| crystal | symmetry | functional | remark | result |
|---|---|---|---|---|
| SrSmAlO4 | #107 | an optimally tuned hybrid (PBE-based) | 4f levels left out | calculated excess of the least direct gap over the band gap, by the optimally tuned hybrid 0.28 eV; tuned share of exact exchange at short range 27.3 %; spread of the Wannier function that it's tuned on 1.31 Å² |
| InGa2AlO6 | #33 | an optimally tuned hybrid (PBE-based, with a spin-orbit correction) | - | calculated excess of the least direct gap over the band gap, by the optimally tuned hybrid 0.00 eV |
| Cu2MgSiS4 | #121 | an optimally tuned hybrid (PBE-based, with a spin-orbit correction) | - | calculated excess of the least direct gap over the band gap, by the optimally tuned hybrid 0.00 eV |
| X2-scandium oxyorthosilicate | #15 | an optimally tuned hybrid (PBE-based) | - | calculated excess of the least direct gap over the band gap, by the optimally tuned hybrid 0.00 eV; tuned share of exact exchange at short range 27.2 %; spread of the Wannier function that it's tuned on 1.18 Å² |
| Ba7W4O19 | #12 | an optimally tuned hybrid (PBE-based, with a spin-orbit correction) | - | calculated excess of the least direct gap over the band gap, by the optimally tuned hybrid 0.08 eV |
| Cu4HfTe4 | #121 | an optimally tuned hybrid (PBE-based, with a spin-orbit correction) | - | calculated excess of the least direct gap over the band gap, by the optimally tuned hybrid 0.26 eV |
| Hf3ZrO8 | P1 | an optimally tuned hybrid (PBE-based, with a spin-orbit correction) | - | calculated excess of the least direct gap over the band gap, by the optimally tuned hybrid 0.29 eV |
| Al2Si2O7 | C2/c | an optimally tuned hybrid (PBE-based) | - | calculated excess of the least direct gap over the band gap, by the optimally tuned hybrid 0.00 eV; tuned share of exact exchange at short range 38.1 %; spread of the Wannier function that it's tuned on 0.81 Å² |